r2SCAN+rVV10 run on bond-switch-generated a-SiO2 of normal density, reaction Si-O + HBr → Si-Br + H-O of one molecule with one Si-O bond, lowest among the bonds of this kind examined (remark: barely checked against measurements; the glass is a bond-switching model; probably about 0.2 eV too low, to judge by coupled cluster on molecules; the attacked bond doesn't fully break) finished: transition-state energy (relative to the free gas and the empty glass) = 0.58 eV
rev-vdW-DF2 on r2SCAN+rVV10 geometries run on amorphous SiOCN with 11% H (modelled as Si40O40N18C10H14), reaction Si-N + CH3OH → Si-OCH3 + H-N of one molecule with one Si-N bond, at one 1.72 Å bond picked for a low transition state, with the attacked Si bonded to 1 O and 3 N, and the leaving N to 1 H and 2 Si at angles of 116° and 116° to the bond (remark: barely checked against measurements; the glass is a bond-switching model; probably about 0.2 eV too low, to judge by coupled cluster on molecules; the attacked bond doesn't fully break) finished: transition-state energy (relative to the free gas and the empty glass) = 0.06 eV, activation barrier (from the molecule's lowest state beside the bond) = 0.99 eV
r2SCAN+rVV10 run on amorphous GeSe2 network, reaction Ge-Se + H2S → Ge-SH + H-Se of one molecule with one Ge-Se bond, avg. over 3 typical bond sites (remark: barely checked against measurements; a learned potential made the glass; probably about 0.2 eV too low, to judge by coupled cluster on molecules; at some sites it includes a lasting rearrangement of the glass) finished: transition-state energy (relative to the free gas and the empty glass) = 1.19 eV
r2SCAN+rVV10 run on Si(110), with one H on each top Si atom, etch step (*Si)(*SiH)2SiBr + Br(g) → (*SiH)2SiBr2 + *Si• (Br• breaking the Si-Si back bond), 1.25 nm² cell (remark: this method missed its lab check on barriers; a barrierless path may exist; a lower path may exist; semilocal DFT tends to lower or remove radicals' barriers; the etchant has already bound at the start; the saddle may be that of another motion; without the halogen atom's spin-orbit coupling) finished: transition-state energy (relative to the separated reactants) = -0.40 eV